Q: What does HSE06 on r2SCAN geometries give for a Ga atom (bonded to 4 O; 2.28 Å from the defect) at interstitial H (charge -1; as a hydroxyl; nearest metals Ga at 2.3 Å, Ga at 2.5 Å, In at 2.7 Å, In at 2.9 Å and Ga at 2.9 Å) in amorphous InGaZnO4 (cooled at 3 K/ps) (remark: such values missed their lab check; a learned potential made the glass; it may ionize in a larger cell; metals trap two of the electrons, and in HSE06 such forms are almost never as stable as charge +1; includes a lasting rearrangement of the glass)?
A: The NQCC C_Q for Ga-71 is -22.3 MHz.